Computed values

According to DFT-r2SCAN, one extra Sb atom in Ti$_5$Si$_3$ (space group #193) (in a Si site, the original Si pushed off it) has an atomic magnetic moment of antimony of 0 μB, a relaxation volume ΔV$_{rel}$ of 21.5 Å^3, a minimum Sb-Ti distance of 2.69 Å and a minimum Sb-Si distance of 3.04 Å.